First-principles data

PbZr$_{2}$GeS$_{6}$Se$_{2}$ [Cm, No. 8], at 1.5 GPa / vdW-DF2 / theoretical smallest direct gap 0.690 eV
Li$_{2}$ZnThTe$_{4}$ (lithium zinc thorium telluride) [P2/m, No. 10] / r2SCAN+SOC / theoretical smallest direct gap 1.118 eV